DFT results

formula  case  method  remark  q(EF = E_VBM), a-Si3N4 [e]  stable charge q with the Fermi energy at the amorphous Si3N4 conduction-band edge [e]
N vacancy near the interface of SiO2 on Si3N4 (model 2)  a-Si3N4 side, 2.2 Å from interface 2, site with 3 Si nearest neighbors  TASK  one site in one model; shallow levels aren't counted; the defect moves or rebonds away from this site  3  -3